Simulation summary

Task: estimate the HSE06+BSE result for ferroelectric LiNbO3 (R3c) (-1% biaxial strain in the (0001) plane).
Answer: lowest direct exciton binding energy 0.691 eV, optical gap (lowest bright exciton) 4.599 eV and real part of the complex refractive index at 589 nm with excitonic effects 2.367
Measurements on unstrained LiNbO3 (R3c) find a refractive index of 2.21 (at 1550 nm).

Task: estimate the HSE06+BSE result for SnC2N4 (Pn-3m).
Answer: lowest direct exciton binding energy 1.702 eV, optical gap (lowest bright exciton) 4.037 eV and real part of the complex refractive index at 589 nm with excitonic effects 1.611

Task: estimate the HSE06+BSE result for M-type LuTaO4 (C2/c) (-2.4% biaxial strain in the (001) plane) (remark: doubtful).
Answer: lowest direct exciton binding energy 0.698 eV, optical gap (lowest bright exciton) 5.211 eV and real part of the complex refractive index at 589 nm with excitonic effects 2.204

Task: estimate the HSE06+BSE result for Y$_2$H$_2$ClI$_3$ (P3m1, #156).
Answer: lowest direct exciton binding energy 0.455 eV, optical gap (lowest bright exciton) 3.705 eV and real part of the complex refractive index at 589 nm with excitonic effects 2.501